Simulation summary

[one-shot HSE06 on r²SCAN+rVV10 orbitals and geometries] a free-standing (101) film of 5 cation layers cut from polar orthorhombic (Pmn21) HfO2, indexed on a 3.4 × 5.1 × 3.8 Å cell, bare, faces named by its polarization as cut (remark: not checked against measurements; the film left that phase as it relaxed, and what it became depends on the search; the k-mesh can miss a band edge): ionisation energy EI on the P+ side = 8.25 eV, VBM depth below the vacuum level of the negative polar face = 8.28 eV, EA (positive polar face) = 2.81 eV, electron affinity of the negative polar surface = 2.85 eV, computed energy gap (counting any surface states) = 5.43 eV
[r²SCAN] amorphous InGaZnO4, H atom (neighbours Ga at 1.55 Å (which has 3 O); nearest O at 2.71 and 2.74 Å) at an O vacancy holding one H (charge -1; as H on metal; the missing O was bonded to 2 Ga and 1 Zn; nearest metals Ga at 1.6 Å, Zn at 1.6 Å, Ga at 1.9 Å, Zn at 3.6 Å and Ga at 3.8 Å) (remark: such values missed their lab check, which had only other elements; a learned potential made the glass; metals trap two of the electrons, and in HSE06 such forms are almost never as stable as charge +1; includes a lasting rearrangement of the glass): electric quadrupole coupling constant C_Q of the ²H nucleus = 0.079 MHz, EFG asymmetry parameter η = 0.01
[r²SCAN+rVV10] 4H-SiC(0001), with one OH on each top Si atom, after replacing 1.0 OH per nm² by F, 0.98 nm² cell (remark: on the hexagonally stacked one of this polytype's two terraces; the starting surface has a lower form): number of severed backbonds in the slab cell = 0.0
[harmonic transition-state theory on optB88-vdW//rev-vdW-DF2] elementary step Ru(acac)2* → Ru(CH3C(O)CHC(CH2)O)(acac)* + H* over Ru(10-11), acac: acetylacetonate (remark: the same calculation in rev-vdW-DF2 missed its lab check on barriers): log10(k1/s⁻¹), forward step, T = 200 °C = 11.2, log10(k1/s⁻¹), forward step, T = 300 °C = 11.3, log10(k1/s⁻¹), forward step, T = 400 °C = 11.4, log10 of the reverse rate coefficient in s⁻¹ per surface site at 300 °C, for unit coverages of the reacting species = 5.7
[optB88-vdW on rev-vdW-DF2 geometries] bare (110)-oriented tungsten surface, ordered monolayer of the amine C12H27N (R-NH2 → RNH2*, R = dodecyl), 3.54 molecules per square nanometre, with 1 in the computational cell (remark: not checked against measurements; noisy by about 0.05 eV): φ (uncoated substrate) = 5.06 eV
[PBE0-D3(BJ)//ωB97X-D3(BJ)] gas-phase dissociative electron attachment e⁻ + W(iPr)F5 → WF5 + iPr⁻ (remark: not checked against measurements): thermodynamic energy threshold E_thr at 0 K = 2.22 eV
[r²SCAN] rock-salt AlN with 6.25% of the cations replaced by Be and 2.08% of the N atoms removed for charge neutrality, fully relaxed Al45Be3N47 supercell, one special quasi-random structure (remark: the same calculation in r2SCAN+rVV10 missed its lab check): energy relative to the wurtzite-type (B4) structure = 320.3 meV per formula unit
[HSE06 on r²SCAN geometries] amorphous In-Ga oxide (In:Ga = 1:2), O atom (bonded to 1 In and 2 Ga; 3.69 Å from the defect) at an O vacancy holding two H (charge 0; as two H on metals; the missing O was bonded to 4 Ga; nearest metals Ga at 1.6 Å, Ga at 2.1 Å, Ga at 2.3 Å, Ga at 2.3 Å and Ga at 3.2 Å) (remark: such values missed their lab check; a learned potential made the glass): C_Q (e²qQ/h) of ¹⁷O = 4.94 MHz
[LC-ωPBE-D3(BJ)/SMD//B3LYP-D4] the aqueous reaction HF + SiH3(GeH3) → SiH2F(GeH3) + H2, undissociated molecules at 1 mol/L in pure water, no explicit solvent (remark: checked against only a few measurements; the continuum hydrates HF too weakly): free-energy change ΔG from reactants to products at 25 °C = -76.4 kJ mol⁻¹
[r²SCAN] amorphous In-Ga-Zn-O (In:Ga:Zn = 3:1:1), In atom (bonded to 5 O; 2.50 Å from the defect) at an O vacancy holding one H (charge -1; as H on metal; the missing O was bonded to 3 In and 1 Ga; nearest metals Ga at 1.4 Å, In at 2.0 Å, In at 2.5 Å, In at 3.6 Å and Ga at 3.9 Å) (remark: not checked against measurements; a learned potential made the glass; metals trap two of the electrons, and in HSE06 such forms are almost never as stable as charge +1; without the cell's charged background, about 0.2 eV higher per unit of positive charge; with the core hole its sign may differ): initial-state In 1s binding energy relative to the average for indium in the defect-free film = 0.61 eV, initial-state chemical shift of the In 1s XPS binding energy from the same atom's defect-free value = 0.25 eV
[r²SCAN-D4//ωB97X-D3(BJ)] gas-phase reaction Si(CH3)2(N(CH3)2)2 + Si(OH)(CH3)(OSiH3)2 → Si(CH3)(OSiH3)2(OSi(CH3)2(N(CH3)2)) + HN(CH3)2, second reactant: a molecular model of a silanol beside a methyl; surface modeled: a low-k organosilicate (remark: not checked against measurements; part of the path wasn't followed, so the barrier may be higher): activation enthalpy at 298 K relative to the separated reactants on the singlet surface = 25.7 kJ mol⁻¹
[HSE06 on r²SCAN geometries] amorphous In-Zn oxide (In:Zn = 1:3), O atom (bonded to 5 Zn; 2.83 Å from the defect) at an O vacancy holding one H (charge -1; as H on metal; the missing O was bonded to 1 In and 3 Zn; nearest metals Zn at 1.9 Å, Zn at 2.0 Å, Zn at 2.1 Å, In at 2.1 Å and Zn at 3.0 Å) (remark: such values missed their lab check; a learned potential made the glass; it may ionize in a larger cell; metals trap two of the electrons, and in HSE06 such forms are almost never as stable as charge +1): C_Q (e²qQ/h) of ¹⁷O = -3.20 MHz
[HSE06 on r²SCAN geometries] amorphous In-Ga-Zn-O (In:Ga:Zn = 1:1:2), Zn atom (bonded to 3 O; to 4 O without the defect; 2.52 Å from the defect) at an O vacancy (charge +2; the missing O was bonded to 1 Ga and 2 Zn; nearest metals Zn at 2.4 Å, Zn at 2.5 Å, Ga at 3.0 Å, Zn at 3.6 Å and Zn at 3.6 Å) (remark: such values missed their lab check; a learned potential made the glass): C_Q (e²qQ/h) of ⁶⁷Zn = 48.8 MHz
[LC-ωPBE-D3(BJ)/SMD//B3LYP-D4] Si–C bond cleavage by HF in the low-k organosilicate cluster model SiF3-CH3 in aqueous solution, associative attack at 1 molar etchant, with 4 more water molecules included explicitly (remark: this method missed its lab check; the change with temperature is unreliable): log10 k (Eyring, per bond, k in s⁻¹, 80 °C, 1 M etchant) = -9.7
[RPBE//rev-vdW-DF2] SiH2F2 adsorbed on Mo(111) (remark: the same calculation in rev-vdW-DF2 missed its lab check on binding energies; some starts fell apart, so it may be short-lived): harmonic-oscillator adsorption free energy at 10 Pa, 200 °C = 0.32 eV, harmonic-oscillator adsorption free energy at 10 Pa, 300 °C = 0.57 eV, harmonic-oscillator adsorption free energy at 10 Pa, 400 °C = 0.81 eV
[rev-vdW-DF2//r²SCAN+rVV10] Nb(110) with 3.3 Cl per nm² on its terrace, etch step *NbOCl2 + *Cl → NbOCl3(g) (the Nb is an adatom, and takes Cl from the terrace), 1.23 nm² cell (remark: not checked against measurements; the saddle may be that of another motion): activation barrier relative to the initial state = 0.59 eV, reverse activation barrier relative to the adsorbed products = 0.18 eV, overall energy barrier, desorption included (largest energy rise from any state to any later state) = 4.73 eV
[PBEsol] PtSi [Pnma, orthorhombic], Cu at the Si position (remark: the crystal distorts easily, so it may depend on the cell): relaxation volume in a 192-site supercell = -2.8 Å^3, d_min(defect–Pt) = 2.54 Å, QTAIM charge of the Cu defect atom = 0.21 e
[HSE06 on r²SCAN+rVV10 geometries] HfO2:(Nb,N) in the polar Pca2₁ phase, 12.5% cation-site Nb and 6.25% anion-site N, stress-free cell, one SQS of composition Hf28Nb4O60N4, uniform +P to -P reversal, polar ↔ spacer layers (remark: not checked against measurements; may be too low, as this method's own top may lie elsewhere): barrier height for polarization switching = 53.2 meV per formula unit
[r²SCAN with HSE06 band edges] B-Nb2O5 [C2/c], P on O's site, on the 4e site with 2 Nb neighbours at a mean 1.93 Å (remark: a lower state may be missing; this method missed its lab check on levels): 0–0 transition energy for hole capture starting from charge state -1 = 3.00 eV, dFC (hole capture, initial charge state -1) = 0.92 eV, average vibrational quantum for hole capture by a center of charge -1 = 48 meV, Huang–Rhys factor (lower bound) for hole capture in the -1 charge state = 19.3, classical barrier ΔEb for non-radiative hole capture in the -1 charge state = 1.16 eV, FWHM at 300 K of the luminescence from hole capture by a centre of charge -1 = 0.58 eV
[r²SCAN] alpha-quartz GeO2, interstitial H diffusion, path: the lowest for long-range travel, charge +1 (remark: not checked against measurements): activation barrier for hopping = 0.29 eV
[r²SCAN] α-quartz SiO2 [P3221], Ge on Si's site next to interstitial K, charge +1, atom: Ge with 4 O at 1.72 to 1.76 Å, part of the defect: ground-state Bader charge of Ge = 2.56 e
[scalar-relativistic r²SCAN] an isolated pair of neutral Ne and Ge atoms, lowest electronic state found, spin-unrestricted: number of spin-up minus spin-down electrons with the atoms 0.45 Å apart = 2, number of spin-up minus spin-down electrons with the atoms 0.5 Å apart = 2, number of spin-up minus spin-down electrons with the atoms 0.6 Å apart = 0.00, number of spin-up minus spin-down electrons with the atoms 0.7 Å apart = 2, number of spin-up minus spin-down electrons with the atoms 0.8 Å apart = 2, number of spin-up minus spin-down electrons with the atoms 0.9 Å apart = 2
[HSE06 ΔSCF on r²SCAN+rVV10 geometries] Si(100)-(2×1) with two H atoms per dimer, one at each end, O atom (in C11H21O2; bonded to C, and to Si of the surface; accepting an H bond from O) of reacted 2,2,6,6-tetramethyl-3,5-heptanedione (enol) (turned into C11H21O2 (with H from the slab, on Si)), coverage 0.42 × 10¹⁴ cm⁻² (remark: not checked against measurements; other products may be lower): core-level O 1s binding-energy shift (relative to O bonded to C in gaseous Hthd) = -0.63 eV
[r²SCAN ΔSCF on r²SCAN+rVV10 geometries] bare (111)-oriented rhodium surface, F atom (bonded to Ti) of intact adsorbed TiF4, coverage 1.01 × 10¹⁴ cm⁻² (remark: not checked against measurements): F 1s binding energy shift relative to F bonded to Ti in gas-phase TiF4 (work function of the adsorbate-free surface added) = -3.90 eV, initial-state component of the F 1s binding energy shift with respect to F bound to Ti in gaseous TiF4, vacuum-referenced by adding the adsorbate-free surface's work function = -1.34 eV, electronic relaxation part of the work-function-corrected fluorine 1s XPS shift vs. F attached to Ti in TiF4 vapour (Φ of the adsorbate-free surface added) = -2.56 eV
[HSE06] Al2O3 on Al0.25Ga0.75N(0001), Al atom (bonded to 4 O at 1.74 to 1.83 Å; 3.4 Å from the defect's centre; 1.9 Å into the amorphous Al2O3 from the interface at the N face (000-1) of Al0.25Ga0.75N) at an O vacancy (charge +2; 2.9 Å into the amorphous Al2O3 from the interface at the N face (000-1) of Al0.25Ga0.75N) in a stack (remark: one small model of the interface; the glass has partly ordered; includes a wider rearrangement of the stack; atoms move off their sites): ground-state IAO charge of Al = 1.36 e
[HISS] O_i in a-In-Ga-Zn-O (In:Ga:Zn = 1:3:2), where the defect of charge 0 is a peroxide species, first O coordinated to Ga at 1.92 Å and Zn at 2.12 Å, second to Ga at 1.89 Å and Zn at 2.00 Å, EF at the bottom of the conduction band, with respect to 1/2 O2 (remark: a learned potential made the glass; not checked against measurements, and a related check on crystals missed; a single hole may be bound too weakly; one site in one model): formation energy of the defect in the -1 charge state = -0.18 eV
[rev-vdW-DF2//r²SCAN+rVV10] TiN(111) terminated by a full O overlayer where the next N plane would sit, with one H per three O, reaction butanal → C4H7O* + H* (by C-H scission), simulation cell cross-section 0.93 nm² (remark: r2SCAN+rVV10 missed its lab check on barriers; a lower path may exist): Ea from the adsorbed state = 3.30 eV, apparent activation energy relative to the separated reactants = 2.60 eV
[HSE06 (partly with r²SCAN force constants) + T-matrix and Boltzmann transport] 3C-GaP, Zr at the Ga position, charge +1, defect conc. 1E20 cm-3, w/o free-carrier scattering (remark: the same calculation in r2SCAN missed its lab check on dopants that give free carriers; the defect's scattering is probably a little low; from a small supercell, whose images affect the defect strongly): phonon thermal conductivity at 300 K with mean free paths limited to 20 nm by boundary scattering = 6.21 W/m-K, phonon thermal conductivity at 300 K with mean free paths limited to 100 nm by boundary scattering = 12.8 W/m-K, phonon thermal conductivity at 300 K with mean free paths limited to 1000 nm by boundary scattering = 23.6 W/m-K
[LAK on r²SCAN geometries] amorphous indium zinc oxide with an atomic In:Zn ratio of 5:1, O atom (bonded to 4 In at 2.08 to 2.50 Å), non-defective cell, melt-quench realization 1 (remark: such values missed their lab check; a learned potential made the glass): C_Q (e²qQ/h) of ¹⁷O = 2.75 MHz
[r²SCAN+rVV10] a single Ru adatom on monolayer 1T-HfS2 (remark: this method missed its lab check on barriers; a lower route may have been missed): lowest hopping diffusion barrier = 1.315 eV
[CCSD(T)//ωB97X-D3(BJ)] the gas-phase dissociative electron attachment e⁻ + SbEt3 → SbEt2⁻ + C2H5 (remark: not checked against measurements): thermodynamic energy threshold E_thr at 0 K = 1.34 eV
[r²SCAN-D4//ωB97X-D3(BJ)] gas-phase ligand exchange Ru(C2H5)Cp(CO)2 + AlCl3 → RuCpCl(CO)2 + Al(C2H5)Cl2 (remark: not checked against measurements): enthalpy change of the reaction at 298 K = 60.8 kJ mol⁻¹